DFT results

crystal & space group & system & theory & remark & result \\
\hline
Mg3Hf2TiN6 & C2/m & (100) surface, 19.8 Å film & HSE06 hybrid DFT & - & mean nearest-neighbour (NN) spacing 2.128 Å; slab thickness between the outermost nuclei 17.67 Å; closest atom–atom distance 2.006 Å \\
Sn$_{3}$Sb$_{2}$As(001) surface & #139 & 17.9-Å-thick slab & r2SCAN meta-GGA & - & mean nearest-neighbour (NN) spacing 2.891 Å; slab thickness between the outermost nuclei 15.22 Å; closest atom–atom distance 2.717 Å \\
Zr$_{2}$AgAl(100) surface & #139 & 4.3-Å-thick slab & r2SCAN meta-GGA & - & mean nearest-neighbour (NN) spacing 2.841 Å; slab thickness between the outermost nuclei 2.191 Å; closest atom–atom distance 2.838 Å \\
AuCu5 & P-62m & (10-10) surface, 11.7 Å film & r2SCAN meta-GGA & - & mean nearest-neighbour (NN) spacing 2.504 Å; slab thickness between the outermost nuclei 10.22 Å; closest atom–atom distance 2.421 Å \\
PbFCl-type NdSF(001) surface & - & 6.8-Å-thick slab & DFT (PBEsol) & - & mean nearest-neighbour (NN) spacing 2.625 Å; slab thickness between the outermost nuclei 4.922 Å; closest atom–atom distance 2.489 Å \\
SrCuZn3 & Cmcm & (100) surface, 12.0 Å film & r2SCAN meta-GGA & - & mean nearest-neighbour (NN) spacing 2.621 Å; slab thickness between the outermost nuclei 11.93 Å; closest atom–atom distance 2.413 Å \\
BaAg$_{3}$Sb$_{2}$(110) surface & #12 & 8.8-Å-thick slab & r2SCAN meta-GGA & - & mean nearest-neighbour (NN) spacing 2.875 Å; slab thickness between the outermost nuclei 7.621 Å; closest atom–atom distance 2.652 Å \\
VMo & - & thin film exposing the (001) face, ~12 Å thick ({100} of the parent cubic lattice), outermost Mo replaced by Cr & DFT (PBEsol) & doubtful & mean nearest-neighbour (NN) spacing 2.550 Å; vertical distance between the top and bottom atoms 10.03 Å; distance from a substituted site to the nearest host atom in the film 2.476 Å \\
TlCrOsO$_{6}$(11-20) surface & #149 & 5.1-Å-thick slab & DFT (PBEsol) & - & mean nearest-neighbour (NN) spacing 1.841 Å; slab thickness between the outermost nuclei 5.954 Å; closest atom–atom distance 1.569 Å \\
Mn$_{2}$CoAl(110) surface & #99 & 4.0-Å-thick slab & r2SCAN meta-GGA & - & mean nearest-neighbour (NN) spacing 2.470 Å; slab thickness between the outermost nuclei 2.913 Å; closest atom–atom distance 2.397 Å \\
Ru$_{5}$Rh(11-20) surface & #187 & 5.4-Å-thick slab & r2SCAN meta-GGA & - & mean nearest-neighbour (NN) spacing 2.513 Å; slab thickness between the outermost nuclei 3.960 Å; closest atom–atom distance 2.468 Å \\
SrIn$_{5}$(10-10) surface & #191 & 4.5-Å-thick slab & r2SCAN meta-GGA & - & mean nearest-neighbour (NN) spacing 3.088 Å; slab thickness between the outermost nuclei 3.073 Å; closest atom–atom distance 2.907 Å \\
MnCo(10-10) surface & #164 & 4.2-Å-thick slab & DFT (PBEsol) & doubtful & mean nearest-neighbour (NN) spacing 2.368 Å; slab thickness between the outermost nuclei 2.699 Å; closest atom–atom distance 2.361 Å \\
NbTi5C6 & C2/m & (010) surface, 9.2 Å film & r2SCAN meta-GGA & - & mean nearest-neighbour (NN) spacing 2.078 Å; slab thickness between the outermost nuclei 7.630 Å; closest atom–atom distance 2.025 Å \\
LiAuS$_{2}$(110) surface & #12 & 12.6-Å-thick slab & HSE06 hybrid DFT & - & mean nearest-neighbour (NN) spacing 2.281 Å; slab thickness between the outermost nuclei 12.03 Å; closest atom–atom distance 2.158 Å \\
Sc$_{2}$Co$_{2}$Si(100) surface & #71 & 3.8-Å-thick slab & r2SCAN meta-GGA & - & mean nearest-neighbour (NN) spacing 2.319 Å; slab thickness between the outermost nuclei 2.303 Å; closest atom–atom distance 2.155 Å \\